## vitreous Al2O3, reaction Al-O + CH3OH → Al-OCH3 + H-O of one molecule with one Al-O bond, mean over 2 typical bonds
rev-vdW-DF2 on r2SCAN+rVV10 geometries results
remark: barely checked against measurements; a learned potential made the glass; probably about 0.2 eV too low, to judge by coupled cluster on molecules; the search is unsure in glasses with a metal; many such bonds gave no path; the molecule may have easier ways to react; at some sites the attacked bond doesn't fully break; a higher saddle may lie on the way; at some sites it includes a lasting rearrangement of the glass
transition state energy ETS (referenced to the free gas and pristine glass): 4.69 eV

## added oxygen atom in amorphous Ta75Si25, mean over cells, most stable site half filled in equilibrium with ideal triplet O2 gas
RPBE on rescaled r2SCAN geometries results
remark: not checked against measurements; the glass itself settled at a site, which makes this unsure; a learned potential made the glass
log10 gas pressure (bar, 25 °C): -101.9
log10 gas pressure (bar, 100 °C): -79.4
log10 gas pressure (bar, 400 °C): -39.8

## Ru/o-Hf0.5Zr0.5O2/Ru stack in short circuit ((111)-oriented Pca2_1 film, (0001)-oriented metal), 6 cation planes thick, ordered alloy, hcp Ru strained to fit the film, abrupt single-domain model, polarization counted from cubic fluorite, with 1/2 O removed and 1/2 N added for each outermost cation at its top interface, at the top electrode
PBEsol with a finer k-mesh on r2SCAN+rVV10 geometries results
remark: the same calculation in r2SCAN+rVV10 missed its lab check; includes any change in the interface's bonding
ΔΦB for electrons (P away from electrode − P toward electrode): 0.04 eV

## isolated C atom on unsupported monolayer WS2 (1H phase) with one upper-surface S vacancy, at the transition state for passing through
r2SCAN+rVV10 results
remark: bonds of the sheet break open
calculated Eg at Γ (80-atom periodic sheet): 0.64 eV

## solution reaction HF + Ge(OH)3(OGeF2(OH)) → GeF3(OH) + Ge(OH)4 (solvent: water), undissociated molecules at 1 mol/L in pure water, no explicit solvent
ωB97M-V/SMD//B3LYP-D4 results
remark: checked against only a few measurements; the continuum hydrates HF too weakly
change in Gibbs energy on reaction at 25 °C: -12.0 kJ mol⁻¹
ΔrE (electronic): -1.8 kJ mol⁻¹

## Rh(CH2CHCH2)3* dissociation to Rh(CH2CHCH2)2(CH2CHCH)* + H* on CH2CHCH2/Rh(111) with 3.2 CH2CHCH2 species/nm², 1.57 nm² cell
harmonic transition-state theory on rev-vdW-DF2 results
remark: this method missed its lab check on clean surfaces' barriers; may be too fast, as any rise to the separated fragments isn't counted
log10 of the forward rate constant in s⁻¹ at 200 °C: 4.6
log10 of the forward rate constant in s⁻¹ at 300 °C: 6.0
log10 of the forward rate constant in s⁻¹ at 400 °C: 7.1
log10(reaction probability per collision from the gas) at 300 °C, site blocking by the layer ignored: -7.9

## amorphous indium gallium zinc oxide with an atomic ratio of In:Ga:Zn = 1:3:6, O atom (bonded to 1 In, 1 Ga and 2 Zn; 3.11 Å from the defect) at an O vacancy (charge 0; the missing O was bonded to 2 Ga and 1 Zn; nearest metals Ga at 1.3 Å, Ga at 1.3 Å, Zn at 3.0 Å, Zn at 3.0 Å and Zn at 3.5 Å)
HSE06 on r2SCAN geometries results
remark: such values missed their lab check; a learned potential made the glass; includes a lasting rearrangement of the glass
¹⁷O quadrupolar coupling constant C_Q: -2.72 MHz

## gaseous SF4, name: sulfur tetrafluoride
ωB97M-V//ωB97X-D3(BJ) results
remark: not checked against measurements
vertical IE: 12.74 eV
anion VDE: 4.06 eV

## surface decomposition of SiBrI* to SiI* + Br* on the Si termination of Mo3Si(110)
rev-vdW-DF2 results
remark: this method missed its lab check
ETS − EIS, with the adsorbed reactant as initial state: 0.34 eV

## aluminium nitride (P63mc), ordered alloy with Sc on 1 of 6 Al sites, wurtzite structure, neutral Al5ScN6 cell of symmetry P31m, in tension along [0001], other stresses relaxed
r2SCAN results
remark: on a k-mesh that may miss the band edges
calculated bandgap between the highest occupied and lowest unoccupied states when strained 12.5% in tension (zero if the guest species contributes free carriers): 3.80 eV
calculated bandgap between the highest occupied and lowest unoccupied states when strained 15% in tension (zero if the guest species contributes free carriers): 3.52 eV
calculated bandgap between the highest occupied and lowest unoccupied states when strained 16% in tension (zero if the guest species contributes free carriers): 3.39 eV
calculated bandgap between the highest occupied and lowest unoccupied states when strained 17.5% in tension (zero if the guest species contributes free carriers): 3.21 eV

## gas-phase reaction Al(OAc)3 → Al(OAc)2 + OAc
PBE0-D3(BJ) results
Al-O bond distance to the departing ligand in the reactant complex: 1.918 Å
overall Wiberg-Mayer bond order between the leaving ligand and the rest of the complex: 0.76
Σq_Bader over the atoms of the leaving ligand, reactant state: -0.85 e
vertical bond dissociation energy, electronic energy only: 580 kJ mol⁻¹

## bare W(110), reaction Hf(NMe2)4 → Hf(NMe2)3* + NMe2* (Hf(NMe2)4 = tetrakis(dimethylamido)hafnium) at a full inhibitor layer of trimethoxy(phenyl)silane (bound by SiPh(OMe)3 → SiC9H13O3* + ½ H2; 1.3 per nm²), 1.48 nm² cell
r2SCAN+rVV10 results
remark: not checked against measurements
saddle-point energy relative to the isolated reactants: 0.03 eV
ΔE‡ (from the adsorbed state): 1.13 eV
change in transition-state energy due to the inhibitor (inhibited − uninhibited, most favorable site on each): 3.62 eV
reaction energy from the separated reactants to the adsorbed products: -1.25 eV

## splitting of SiI(CH3)3* into co-products SiI(CH3)2* and CH3* on the (110) face of molybdenum
harmonic transition-state theory on optB88-vdW//rev-vdW-DF2 results
remark: the same calculation in rev-vdW-DF2 missed its lab check on barriers; the path may rise further; only an estimate, as no saddle converged; further bonds break past the saddle
log10 of the forward rate constant in s⁻¹ at 200 °C: 6.2
log10 of the forward rate constant in s⁻¹ at 300 °C: 7.5
log10 of the forward rate constant in s⁻¹ at 400 °C: 8.3
log₁₀ of the surface reaction probability per collision from the gas phase at 300 °C: 0.0

## bixbyite indium sesquioxide, O_i-O_i complex, charge -2, atom: O with 1 O at 1.50 Å and 2 In at 2.09 to 2.14 Å, part of the defect
r2SCAN ΔSCF results
remark: such values missed their lab check
O 1s BE shift vs. pristine crystal: 1.00 eV
initial-state component of the oxygen 1s XPS chemical shift, referenced to the defect-free host: 0.54 eV
final-state term of the O 1s CLS (referenced to the defect-free bulk): 0.46 eV

## gaseous Ru(allyl), name: (allyl)ruthenium
B2GP-PLYP-D3(BJ)//ωB97X-D3(BJ) results
remark: not checked against measurements; lacks the spin-orbit correction
vertical EA: 0.33 eV

## β-trisilicon tetranitride, Zn_Si, net spin 1 μB at charge -1 and 0 μB at charge -2
HISS results
remark: from an extrapolated curve; such barriers missed their lab check, and real ones can be far lower
height of the crossing point above the initial-state minimum in the configuration coordinate diagram, hole capture at q = -2: 0.44 eV

## CH3O adsorbed on Al/Rh-terminated RhAl(110), 1.01 nm² cell
r2SCAN+rVV10//rev-vdW-DF2 results
remark: not checked against measurements; the surface itself rearranges; may be far too high, as forms that rebuild the surface were set aside
average formation energy ΔE_form per adsorbed species at 11.9 adsorbates/nm², with gaseous CH4, H2O and H2 as references: 0.80 eV

## an O vacancy near the interface of SiO2 on Si(001) (model 2), 0.8 Å into the Si from interface 1, at a site bonded to 2 Si
TASK results
remark: one site in one model; shallow levels aren't counted
stable charge state throughout the Si band gap: 0.00 e

## dissociation of adsorbed CH3OH into adsorbed CH2OH and H on Ru(0001) with 1.3 preadsorbed ethylbenzene molecules per nm², 1.59 nm² cell, PhEt: ethylbenzene
RPBE//rev-vdW-DF2 results
remark: any barrier to entering the layer is left out
energy of the activated complex relative to the reactant in the gas phase: 1.18 eV

## amorphous SiO2 with 1.4 free OH groups per square nanometre, ligand transfer O* + SF4 → O-SF3* + F*, which hands F to a top Si atom (originally bonded to 4 O), 1.45 nm² cell
ωB97M-V//r2SCAN+rVV10 results
remark: not checked against measurements; one patch of a glass that a learned potential made; other bonds change too; the site is in a strained three-membered ring; the surface is metastable, as it has a lower form
reaction energy from the separated reactants to the product: -1.72 eV

## amorphous-phase InGaZnO4, Zn atom (with a share of the trapped electrons; neighbours O at 1.97, 2.02 and 2.07 Å; nearest metal Zn at 2.38 Å; 2.65 Å from the defect) at interstitial H (charge -1; as a hydroxyl; nearest metals Zn at 2.5 Å, Ga at 2.7 Å, Zn at 2.7 Å, In at 2.8 Å and Zn at 2.8 Å)
r2SCAN results
remark: a learned potential made the glass; metals trap two of the electrons, and in HSE06 such forms are almost never as stable as charge +1; includes a lasting rearrangement of the glass
change in atomic-sphere s occupancy Δns (same atom, with the defect minus without): 0.09

## alpha-Ga2O3 (R-3c), interstitial B
DD-RSH-CAM results
remark: a lower state may be missing; the host's gap may be too wide; this method missed its lab check
trap level Et − Ev (+3/+1): 5.35 eV
trap depth Ec − Et (+3/+1): 0.55 eV

## dimerized Si(100) (2×1) carrying 5.1 F atoms/nm² on former H sites of an adlayer of one H per dimer atom, recoil ejection of SiF from the surface, kick along the outward normal to the group SiF as a whole, which has 3 Si-Si bonds to the surface and whose Si lies 1.52 Å below the highest atom, 1.18 nm² cell at 0 K
RPBE on r2SCAN geometries results
remark: the same calculation in r2SCAN missed its lab check on differences between elements' cohesive energies
energy required to fully detach neutral SiF without re-optimisation of either fragment: 5.61 eV

## gaseous SiH2F, name: fluorosilyl radical
binary-encounter-Bethe (BEB) theory on Hartree-Fock orbitals with an ωB97M-V threshold results
remark: not checked against measurements
electron energy E_max at peak ionization cross section: 76 eV

## reaction ZnF(OH)(g) + e⁻ → ZnF⁺(g) + OH⁻(g) + e⁻
r2SCAN-D4//ωB97X-D3(BJ) results
remark: not checked against measurements
thermochemical onset at 0 K: 12.06 eV

## m-hafnium dioxide, Os_Hf, net spin 0 μB at charge -2 and 1 μB at charge -3
HSE06 results
remark: one charge is never the lowest (negative U)
trap level Et − Ev (-2/-3): 5.05 eV
trap depth Ec − Et (-2/-3): 0.67 eV

## a shorted capacitor of tetragonal (P4mm) BaTiO3 (001) between RuO2-ended SrRuO3(001) electrodes, 17 cation planes thick, ending in BaO, cubic perovskite SrRuO3 strained to fit the film, abrupt single-domain model, with La in place of all the outermost cations at its top interface, polarized away from the top interface
RPBE on r2SCAN+rVV10 geometries results
remark: not checked against measurements; sensitive to spin; a band edge is near the Fermi level in r2SCAN+rVV10, so carriers may spill into the film
E⊥ in the film (normal to the film plane, negative if opposing P): -0.8 MV/cm

## amorphous In-Ga-Zn oxide (In:Ga:Zn = 2:2:1), O atom (bonded to 2 In and 1 Ga at 1.89 to 2.25 Å), defect-free, quenched sample 6
LAK on r2SCAN geometries results
remark: such values missed their lab check; a learned potential made the glass
¹⁷O quadrupolar coupling constant C_Q: 4.11 MHz

## glassy phosphosilicate network of composition Si32P4O74 with 0.125 P atoms per Si, one Cl2 molecule
r2SCAN on r2SCAN+rVV10 geometries results
remark: not checked against measurements; the glass is a bond-switching model; in some cells what the saddle joins is unconfirmed, or the top is approximate, as no saddle converged, or the gas only turns or shifts at the saddle
5-cell median of the bottleneck energy on the easiest permeation path through the glass, relative to the permeant in vacuum: 1.94 eV
migration barrier from the lowest-energy site to the highest saddle point on the most favorable path through the glass, median across 5 simulation cells: 1.65 eV

## Ag_i in amorphous TaB2, relaxed from the largest voids, mean over sites
PBEsol on r2SCAN geometries results
remark: not checked against measurements; a learned potential made the glass
heat of solution relative to bulk Ag: 2.51 eV

## gaseous GaCl(NEtMe), name: chloro(ethylmethylamido)gallium
ωB97M-V//ωB97X-D3(BJ) results
remark: the ion is at best metastable
energy of the optimised cation relative to the vertically ionised molecule: -1.36 eV

## amorphous indium gallium zinc oxide with an atomic ratio of In:Ga:Zn = 2:1:1, In atom (bonded to 5 O; 3.24 Å from the defect) at an O vacancy (charge 0; the missing O was bonded to 1 In and 2 Ga; nearest metals Ga at 1.6 Å, Ga at 1.6 Å, In at 2.1 Å, Zn at 3.2 Å and In at 3.2 Å)
r2SCAN results
remark: not checked against measurements; a learned potential made the glass; with the core hole its sign may differ
initial-state In 1s binding energy relative to the average for indium in the defect-free film: 0.07 eV
In 1s BE shift (initial state only, same atom, defective minus pristine): -0.09 eV